DFT results

Sc₃Ag₃TeSe₅ in P31m
functional: r2SCAN
theoretical density: 6.002 g/cm³
nearest-neighbor distance averaged over all atoms: 2.741 Å
unit-cell edge length a: 6.841 Å
cell parameter along the c axis: 6.695 Å
average distance from Te to its 6 nearest neighbors: 2.940 Å
average distance from Se to its 6 nearest neighbors: 2.813 Å

ScInTiZnN in Pmmm
functional: r2SCAN
theoretical density: 5.784 g/cm³
nearest-neighbor distance averaged over all atoms: 2.308 Å
average distance from Sc to its 2 nearest neighbors: 2.147 Å
average distance from In to its 2 nearest neighbors: 2.350 Å

Ba₉Bi₂AsO₃ in P3̄m1
functional: r2SCAN
theoretical density: 6.265 g/cm³
nearest-neighbor distance averaged over all atoms: 2.917 Å
unit-cell edge length a: 7.635 Å
cell parameter along the c axis: 9.327 Å
average distance from Bi to its 12 nearest neighbors: 3.828 Å
average distance from As to its 12 nearest neighbors: 3.788 Å

CaV₂O₅ in Cmcm
functional: HSE06
theoretical density: 3.198 g/cm³
nearest-neighbor distance averaged over all atoms: 1.812 Å
unit-cell edge length a: 3.739 Å
b: 11.09 Å
cell parameter along the c axis: 11.12 Å
average distance from Ca to its 6 nearest neighbors: 2.341 Å

VCr₂Pd in Ama2
functional: PBEsol
theoretical density: 8.620 g/cm³
nearest-neighbor distance averaged over all atoms: 2.387 Å
unit-cell edge length a: 4.645 Å
b: 6.593 Å
cell parameter along the c axis: 6.576 Å
average distance from Cr to its 14 nearest neighbors: 2.701 Å

BaAgPdZn₂ in F222
functional: r2SCAN
theoretical density: 7.271 g/cm³
nearest-neighbor distance averaged over all atoms: 2.781 Å
average distance from Ag to its 4 nearest neighbors: 2.616 Å
average distance from Pd to its 4 nearest neighbors: 2.616 Å

HfZrI₂Br₂Cl₂ in C2
functional: r²SCAN+D3(BJ)
theoretical density: 4.815 g/cm³
nearest-neighbor distance averaged over all atoms: 2.646 Å
unit-cell edge length a: 7.246 Å
b: 11.59 Å
cell parameter along the c axis: 6.196 Å
β angle of the conventional unit cell: 90.37 degrees

Na3Ba2SrAsSb2 in Amm2
functional: HSE06
theoretical density: 4.227 g/cm³
nearest-neighbor distance averaged over all atoms: 3.221 Å
unit-cell edge length a: 4.912 Å
b: 14.30 Å
cell parameter along the c axis: 8.383 Å
average distance from Ba to its 11 nearest neighbors: 3.697 Å

Mo₈IrRuPt₄Ni₂ in Imm2
functional: r2SCAN
theoretical density: 13.91 g/cm³
nearest-neighbor distance averaged over all atoms: 2.713 Å
unit-cell edge length a: 5.477 Å
b: 8.917 Å
cell parameter along the c axis: 9.577 Å
average distance from Ru to its 12 nearest neighbors: 2.739 Å

ZrNbFe₄ in F4̄3m
functional: PBEsol
theoretical density: 8.573 g/cm³
nearest-neighbor distance averaged over all atoms: 2.543 Å
unit-cell edge length a: 6.809 Å
average distance from Fe to its 6 nearest neighbors: 2.407 Å

La₄CoNi₃O₁₀ in P1̄
functional: HSE06
theoretical density: 6.867 g/cm³
nearest-neighbor distance averaged over all atoms: 1.994 Å
unit-cell edge length a: 5.544 Å
b: 5.545 Å
cell parameter along the c axis: 7.514 Å
average distance from Ni to its 4 nearest neighbors: 1.976 Å

Nb₁₀SeO₃ in Amm2
functional: r²SCAN+D3(BJ)
theoretical density: 7.804 g/cm³
nearest-neighbor distance averaged over all atoms: 2.362 Å
unit-cell edge length a: 4.428 Å
b: 4.432 Å
cell parameter along the c axis: 22.89 Å
average distance from O to its 6 nearest neighbors: 2.395 Å

BaSrIr₄CuSb₃ in I2₁2₁2₁
functional: r2SCAN
theoretical density: 11.03 g/cm³
nearest-neighbor distance averaged over all atoms: 2.766 Å
unit-cell edge length a: 6.231 Å
b: 6.246 Å
cell parameter along the c axis: 22.02 Å
average distance from Sr to its 16 nearest neighbors: 3.446 Å

Ac₄O₄Br₃Cl in I4mm
functional: r2SCAN
theoretical density: 7.488 g/cm³
nearest-neighbor distance averaged over all atoms: 2.780 Å
unit-cell edge length a: 6.073 Å
cell parameter along the c axis: 15.00 Å
average distance from Br to its 18 nearest neighbors: 3.713 Å
average distance from Cl to its 18 nearest neighbors: 3.687 Å

tetragonal YNbO4 in I41/a
functional: r2SCAN
theoretical density: 5.502 g/cm³
nearest-neighbor distance averaged over all atoms: 1.952 Å
unit-cell edge length a: 5.199 Å
cell parameter along the c axis: 10.98 Å
average distance from Y to its 8 nearest neighbors: 2.357 Å
measured: density 5.7 g/cm³ (fergusonite, tetragonal, natural mineral), a = 5.16, c = 10.91 Å (scheelite)

TlInTe in Cmc21
functional: PBEsol
theoretical density: 7.630 g/cm³
nearest-neighbor distance averaged over all atoms: 3.118 Å
average distance from In to its 6 nearest neighbors: 3.158 Å
average distance from Tl to its 6 nearest neighbors: 3.269 Å

V2MoWO10 in P-4
functional: PBEsol
theoretical density: 4.678 g/cm³
nearest-neighbor distance averaged over all atoms: 1.731 Å
unit-cell edge length a: 6.616 Å
cell parameter along the c axis: 4.392 Å
average distance from Mo to its 4 nearest neighbors: 1.776 Å

Ga8N2AsP3Sb2 in C2
functional: HSE06
theoretical density: 5.307 g/cm³
nearest-neighbor distance averaged over all atoms: 2.172 Å
unit-cell edge length a: 7.693 Å
b: 10.54 Å
cell parameter along the c axis: 7.697 Å
β angle of the conventional unit cell: 90.00 degrees

CoTaNbSe₆ in Cm
functional: r²SCAN+rVV10
theoretical density: 6.863 g/cm³
nearest-neighbor distance averaged over all atoms: 2.447 Å
unit-cell edge length a: 12.70 Å
b: 3.356 Å
cell parameter along the c axis: 10.42 Å
β angle of the conventional unit cell: 118.5 degrees

Ti₆N in P3̄1m
functional: r2SCAN
theoretical density: 4.630 g/cm³
nearest-neighbor distance averaged over all atoms: 2.079 Å
unit-cell edge length a: 5.120 Å
cell parameter along the c axis: 4.757 Å
mean nearest-neighbour distance of Ti: 2.079 Å

orthorhombic-II ZrO₂
functional: r2SCAN
theoretical density: 6.736 g/cm³
nearest-neighbor distance averaged over all atoms: 2.152 Å
unit-cell edge length a: 5.581 Å
b: 3.349 Å
cell parameter along the c axis: 6.500 Å
average distance from Zr to its 9 nearest neighbors: 2.280 Å
measured: ZrO2 (monoclinic, P21/c): density 5.65 g/cm³

InGaAlTe₄ in I4̄
functional: PBEsol
theoretical density: 5.306 g/cm³
nearest-neighbor distance averaged over all atoms: 2.682 Å
unit-cell edge length a: 6.753 Å
cell parameter along the c axis: 9.909 Å
average distance from In to its 4 nearest neighbors: 2.977 Å
average distance from Ga to its 4 nearest neighbors: 2.643 Å

MoPt₂Se₂S₃Te in P1
functional: r²SCAN+rVV10
theoretical density: 7.325 g/cm³
nearest-neighbor distance averaged over all atoms: 2.400 Å
unit-cell edge length a: 6.074 Å
b: 6.231 Å
cell parameter along the c axis: 6.294 Å
average distance from Se to its 3 nearest neighbors: 2.537 Å

Ba3Hf3As5P in Cm
functional: r2SCAN
theoretical density: 7.129 g/cm³
nearest-neighbor distance averaged over all atoms: 2.851 Å
unit-cell edge length a: 7.034 Å
b: 12.19 Å
cell parameter along the c axis: 7.719 Å
β angle of the conventional unit cell: 107.7 degrees

InAlGaAs₂Sb in P1
functional: r2SCAN
theoretical density: 5.026 g/cm³
nearest-neighbor distance averaged over all atoms: 2.517 Å
unit-cell edge length a: 7.286 Å
b: 7.314 Å
cell parameter along the c axis: 7.325 Å
average distance from Al to its 4 nearest neighbors: 2.542 Å

CrSn₂ in Fddd
functional: PBEsol
remark: not the ground state
theoretical density: 7.819 g/cm³
nearest-neighbor distance averaged over all atoms: 2.776 Å
unit-cell edge length a: 5.871 Å
b: 9.136 Å
cell parameter along the c axis: 9.167 Å
average distance from Sn to its 10 nearest neighbors: 3.088 Å

ordered Al₃Te₂.₅Se₁.₅ in Pm
functional: rev-vdW-DF2
theoretical density: 4.814 g/cm³
nearest-neighbor distance averaged over all atoms: 2.604 Å
unit-cell edge length a: 6.937 Å
b: 3.920 Å
cell parameter along the c axis: 13.28 Å
β angle of the conventional unit cell: 98.04 degrees

Ca4MgTe3S2 in Imm2
functional: r2SCAN
theoretical density: 3.779 g/cm³
nearest-neighbor distance averaged over all atoms: 2.911 Å
unit-cell edge length a: 4.211 Å
b: 6.178 Å
cell parameter along the c axis: 21.34 Å
average distance from S to its 6 nearest neighbors: 2.954 Å

Sc₃InGa₂Al₄N₁₀ in C2
functional: HSE06
theoretical density: 4.348 g/cm³
nearest-neighbor distance averaged over all atoms: 1.969 Å
unit-cell edge length a: 4.583 Å
b: 23.17 Å
cell parameter along the c axis: 4.582 Å
β angle of the conventional unit cell: 90.05 degrees

K₄LiAg₃Ti₂S₈ in P1
functional: r2SCAN
theoretical density: 3.122 g/cm³
nearest-neighbor distance averaged over all atoms: 2.520 Å
unit-cell edge length a: 7.255 Å
b: 8.148 Å
cell parameter along the c axis: 8.320 Å
average distance from Ag to its 3 nearest neighbors: 2.531 Å

Ta5NbCd4 in Cmmm
functional: r2SCAN
theoretical density: 12.52 g/cm³
nearest-neighbor distance averaged over all atoms: 2.853 Å
unit-cell edge length a: 4.798 Å
b: 16.68 Å
cell parameter along the c axis: 4.798 Å
average distance from Ta to its 8 nearest neighbors: 2.870 Å

Nb3WRh4Ni8 in I4/mmm
functional: r2SCAN
theoretical density: 10.88 g/cm³
nearest-neighbor distance averaged over all atoms: 2.590 Å
unit-cell edge length a: 7.378 Å
cell parameter along the c axis: 7.539 Å
average distance from W to its 12 nearest neighbors: 2.607 Å
average distance from Nb to its 12 nearest neighbors: 2.634 Å